DFT results

single K adatom on a freestanding 1T-HfS₂ monolayer was studied in hybrid DFT (HSE06), where its stable charge state at midgap Fermi level equals 1 e, its largest stable q (signed) equals 1 e and its stable charge state, min. equals 0.00 e.

In-for-Sn substitution in suspended single-layer SnS with puckered (phosphorene-like) structure was studied in r²SCAN+rVV10, where its stable charge state at midgap Fermi level equals -1 e.

Within hybrid DFT (HSE06), an adatom of O on free-standing monolayer h-BN is found to have a stable charge state at midgap Fermi level of 0.00 e, a largest stable q (signed) of 0.00 e and a stable charge state, min. of -1 e.

a single Y atom adsorbed on a suspended 2H-MoS₂ monolayer was studied in rev-vdW-DF2 (remark: a further charge may be stable), where its stable charge state at midgap Fermi level equals 1 e.

Within rev-vdW-DF2, Zr_W point defect in suspended monolayer 2H-WS₂ is found to have a stable charge state at midgap Fermi level of -1 e.

H adatom on free-standing phosphorene was studied in rev-vdW-DF2, where its stable charge state at midgap Fermi level equals 0.00 e.

Within dielectric-dependent range-separated hybrid r²SCAN, Hf on W's site in free-standing monolayer 2H-WSe2 is found to have a stable charge state at midgap Fermi level of -1 e, a largest stable q (signed) of 1 e and a stable charge state, min. of -2 e.

Within r²SCAN+rVV10, a single Os atom adsorbed on a suspended 2H-MoTe₂ monolayer is found to have a stable charge state at midgap Fermi level of 0.00 e.

an adatom of Y on free-standing monolayer 2H-MoSe2 was studied in hybrid DFT (HSE06) (remark: a further charge may be stable), where its stable charge state at midgap Fermi level equals 1 e, its largest stable q (signed) equals 2 e and its stable charge state, min. equals 0.00 e.

Within r²SCAN+rVV10, Si on an inner site of N in free-standing monolayer MoSi2N4 is found to have a stable charge state at midgap Fermi level of -1 e.

O2 on Se's site in free-standing monolayer InSe was studied in hybrid DFT (HSE06), where its stable charge state at midgap Fermi level equals 0.00 e and its single stable charge state equals 0.00 e.

Within rev-vdW-DF2, interstitial Ni inside the layer in free-standing monolayer GaSe is found to have a stable charge state at midgap Fermi level of 0.00 e.

Ga_Sn in free-standing monolayer 1T-SnS₂ was studied in dielectric-dependent range-separated hybrid r²SCAN, where its stable charge state at midgap Fermi level equals -1 e, its largest stable q (signed) equals 1 e and its stable charge state, min. equals -1 e.

Within hybrid DFT (HSE06), Ge_Sn in free-standing monolayer 1T-SnSe₂ (remark: a further charge may be stable) is found to have a stable charge state at midgap Fermi level of 0.00 e, a largest stable q (signed) of 2 e and a stable charge state, min. of 0.00 e.

free-standing pentagonal PdSe₂ ML with Rh on one Pd site was studied in hybrid DFT (HSE06), where its stable charge state at midgap Fermi level equals 0.00 e, its largest stable q (signed) equals 0.00 e and its stable charge state, min. equals -1 e.

Within hybrid DFT (HSE06), P_Te point defect in suspended monolayer 2H-WTe₂ is found to have a stable charge state at midgap Fermi level of -1 e, a largest stable q (signed) of 0.00 e and a stable charge state, min. of -1 e.

an adatom of Au on the S face on free-standing monolayer WSSe (Janus 2H) was studied in hybrid DFT (HSE06), where its stable charge state at midgap Fermi level equals 0.00 e, its largest stable q (signed) equals 1 e and its stable charge state, min. equals 0.00 e.

H_Se in free-standing monolayer 1T-PtSe₂ was studied in rev-vdW-DF2, where its stable charge state at midgap Fermi level equals 0.00 e.

Within hybrid DFT (HSE06), a neighbouring pair of Se vacancies in one Se sublayer of free-standing monolayer 1T-HfSe₂ (remark: a further charge may be stable) is found to have a stable charge state at midgap Fermi level of 2 e, a largest stable q (signed) of 2 e and a stable charge state, min. of 0.00 e.

N-for-S substitution in suspended single-layer GeS with puckered (phosphorene-like) structure was studied in dielectric-dependent range-separated hybrid r²SCAN, where its stable charge state at midgap Fermi level equals -1 e, its largest stable q (signed) equals 1 e and its stable charge state, min. equals -1 e.